formula & system & theory & remark & result \\
\hline
H-Si(100)(2×1) with one Si-H bond on each dimer atom & one impact of a neutral 5 eV H atom, normal incidence aimed 1.92 Å from one Si and 0.14 Å from another, these lying 1.2 Å and 2.5 Å below the top respectively, slab at 0 K & r²SCAN molecular dynamics & not checked against measurements; one trajectory, not a mean & N$_{broken}$ (slab bonds, final) 0.00 \\
1L-WSe$_{2}$ & one impact of a neutral 15 eV Ar atom, incidence along the surface normal, lateral distance 0.51 Å to an Se at the top and 1.48 Å to a W 1.7 Å below the top, slab temperature 0 K & r²SCAN molecular dynamics & not checked against measurements; one trajectory, not a mean & N$_{broken}$ (slab bonds, final) 0.00 \\
reconstructed amorphous Al$_{2}$O$_{3}$ with F & one impact of a neutral 15 eV Ar atom, perpendicular incidence, target point 0.1 Å from the highest Al, line 0.84 Å from F lying 1.3 Å above the top and 0.10 Å from Al lying at the top, substrate at 0 K & r²SCAN molecular dynamics & not checked against measurements; one trajectory, not a mean; a learned potential made the glass & count of broken slab bonds among the remaining atoms after relaxation 2; number of bonds formed in the slab between the remaining atoms after relaxation 2 \\
clean (100) surface of tungsten & one impact of a neutral 8 eV He atom, incidence along the surface normal, lateral distance 1.87 Å to an W atom at the top and 0.60 Å to an W atom 1.5 Å below the top, slab temperature 0 K & RPBE molecular dynamics & not checked against measurements; the slab relaxed to another structure in this functional; one trajectory, not a mean & N$_{broken}$ (slab bonds, final) 0.00 \\
α-quartz SiO$_{2}$(0001) with 9.7 geminal silanols per nm², F-substituted at 6.3 OH sites per nm² & one impact of a neutral 50 eV Ar atom, incident along the normal, aimed at a point 0.1 Å from the highest Si atom, on a line that passes 1.10 Å from F 0.1 Å above the top and 1.50 Å from O 0.4 Å below the top, slab at 0 K & r²SCAN molecular dynamics & not checked against measurements; one trajectory, not a mean & count of broken slab bonds among the remaining atoms after relaxation 3; number of bonds formed in the slab between the remaining atoms after relaxation 4 \\
adsorbate-free MgO(100) & one impact of a neutral 5 eV H atom, incident along the normal, aimed at a point 0.1 Å from the highest Mg atom, on a line that passes 0.10 Å from Mg at the top and 0.09 Å from O 2.1 Å below the top, slab at 0 K & r²SCAN molecular dynamics & not checked against measurements; one trajectory, not a mean & N$_{broken}$ (slab bonds, final) 0.00 \\
adsorbate-free TiN(100) & one impact of a neutral 25 eV H atom, incident along the normal, aimed at a point 0.1 Å from the highest Ti atom, on a line that passes 0.10 Å from Ti 0.2 Å below the top and 0.10 Å from N 2.2 Å below the top, slab at 0 K & r²SCAN molecular dynamics & not checked against measurements; the pseudopotentials make the closest collision's repulsion too high; one trajectory, not a mean; leaves out the loss to the electrons, which may be larger & N$_{broken}$ (slab bonds, final) 0.00 \\